Computed values

Compound  Space group  Case  Theory  Remark  Result
In5AlAs4Sb2  P1  neutral As vacancy (site 4 of 4), 24-atom cell, from the pure elements  PBEsol  -  ΔEf 2.45 eV
Zn12ZrHfY2  P-6m2, #187  -  LDA  doubtful: it includes the strain energy of another functional's geometry  YZrZn6–YHfZn6 mixing energy (P-6m2 endmembers as reference) -0.383 meV per atom
Te3SeO8  Pm, #6  -  HSE06+D3  doubtful: two programs disagree under rev-vdW-DF2  lattice parameter along the a axis 4.328 angstrom; mean separation ⟨d⟩ between selenium and its 3 closest neighbors 1.724 angstrom
SrBaCl4  R-3m, #166  -  PBEsol  -  average volume per atom 29.5 Å3/atom
SnCuPt4  C2/m, #12  (100) slab, 8.8 Å film  r2SCAN+SOC  -  work function 5.08 eV
InSeO3F  P-1, #2  (010) slab, 12.4 Å film  r2SCAN  -  ionization potential 7.20 eV
CaCuPtGe2  I-4m2  (100) surface, 8.4 Å film  rev-vdW-DF2  -  work function 4.11 eV
AlMo2  P-3m1, #164  (10-11) slab, 8.8 Å film  r2SCAN  -  work function 3.90 eV
Mo2TiS3Se3  Cm, #8  -  HSE06+D3  -  lattice parameter along the a axis 12.71 angstrom; lattice parameter b 3.250 angstrom; c lattice constant 9.933 angstrom; density ρ 5.484 g/cc; ⟨dNN⟩ 2.413 angstrom; conventional unit cell angle β 122.3 °
Zn3CdMg4O8  P1, #1  neutral O vacancy (site 4 of 8), 32-atom cell  PBEsol  -  calculated largest Eg near the Fermi energy 1.684 eV; calculated energy separation between the highest filled and lowest empty states 1.684 eV
Sc4SiAsS2  P2/m  neutral As vacancy, 32-atom cell, from the pure elements  LDA  doubtful: it includes the strain energy of another functional's geometry  ΔEf 3.58 eV
Zn4CdSe2Te3  Cm, #8  (010) slab, 8.5 Å film  HISS  -  EA 3.35 eV
Ni2HfTe3  C2/m, #12  (001) slab, 7.1 Å film  PBEsol  -  DOS within ~0.2 eV of EF 0.743 states/eV per atom
In8Ga2AsP3Sb6  Pm, #6  -  PBEsol  -  formation enthalpy -0.09 eV per atom
TaRuCoAl  F-43m  -  optB88-vdW  -  DOS within ~0.4 eV of EF 0.597 states/eV per atom; spin polarization near EF 40.12 %; highest spin moment of any atom 0.808 μB
Zn3Mg2S4Te  R3m, #160  (11-20) slab, 7.9 Å film  MACE-MPA-0+D3(BJ) (machine-learned potential)  -  γ_surf 0.49 J/m2
CaSc4Ni5  P4/mmm  (110) surface, 9.0 Å film  r2SCAN  -  work function 3.33 eV
TiNb3C2N2  I4/mmm  Mo substituting for Nb (next to 2 C and 4 N), 1 in 12  r2SCAN  -  DOS within ~0.4 eV of EF 0.424 states/eV per atom
NbTaZr2Te8  P-3m1, #164  Se-on-Te substitution (site 1 of 4), 1 in 24  rVV10  -  DOS within ~0.4 eV of EF 0.545 states/eV per atom
YCo4Sn2Ge4  I-42m  (001) surface, 12.5 Å film  r2SCAN  doubtful: the average over energy may be far from the value at the Fermi level itself, and can even change the other way  DOS within ~0.2 eV of EF 0.603 states/eV per atom
ZrAg2Cl6  R-3, #148  (10-11) slab, 10.9 Å film  PBEsol  -  γ_surf 0.07 J/m2
NiAs-type AlP  P6_3/mmc, #194  -  WC  -  DOS within ~0.4 eV of EF 0.191 states/eV per atom
V2MoFe  Pmma  -  r2SCAN  doubtful  K0 171 GPa
TiNi2Si2  I4/mmm  Al substituting for Si, 5.56% Al  SCAN+rVV10  -  DOS within ~0.4 eV of EF 0.658 states/eV per atom
SnCu4Be2GeS8  C2, #5  -  MS2  doubtful: it includes the strain energy of another functional's geometry  BeCu2GeS4–BeCu2SnS4 mixing energy (I-4 endmembers as reference) 4.298 meV per atom
Ca3RhGa3Ge2  P-62m  -  PET-OMAD-S (machine-learned potential)  -  lowest ω_opt(Γ) (< 0 if imaginary) 106.2 cm-1
Hg2CdMgSe4  P3m1, #156  -  r2SCAN  -  lattice parameter along the a axis 4.332 angstrom; c lattice constant 14.10 angstrom
Cr4MoHf  F-43m, #216  Ta-on-Hf substitution, 1 in 4  HSE06  -  DOS within ~0.4 eV of EF 0.677 states/eV per atom
Nb5WPtAl  Pmm2  -  r2SCAN+rVV10  -  calculated Eg 0.00 eV
Co4RhTi  F-43m, #216  -  PBEsol+DMFT  -  maximum long-time d-shell magnetic moment in the paramagnetic phase 0.620 μB; maximum short-time (τ = 0) d-shell moment 1.605 μB
PbCs2GeBr6  Fm-3m, #225  Se-on-Br substitution, 4.17% Se  HSE06  -  calculated largest Eg near the Fermi energy 1.479 eV; calculated energy separation between the highest filled and lowest empty states 0.000 eV
RhSbO4  I4_1md, #109  neutral H interstitial defect, 24-atom cell  r2SCAN  -  largest host-atom relaxation distance 0.323 angstrom